First-principles data

We ran DFT-r2SCAN on an ultrathin sheet of Bi2NiF8 and found that its lattice parameter a is 3.490 Å, its lattice parameter b is 19.31 Å and its z_max − z_min of the atomic positions is 2.827 Å.
We ran MGGAC on the La_Nb defect in A15 AuNb3 (8.33% La) and found that its density of states N(E) averaged over approximately E_F ± 0.4 eV is 0.978 states/eV per atom.
When 1T-NbSe2 is calculated with GFN1-xTB (tight binding), the density of states N(E) averaged over approximately E_F ± 0.4 eV is 1.032 states/eV per atom.
When the neutral V_Se defect in AgLaOSe (P4/nmm, tetragonal) (32-atom cell, from the pure elements) is calculated with PET-OMat-S (machine-learned potential), the defect formation energy is 1.99 eV.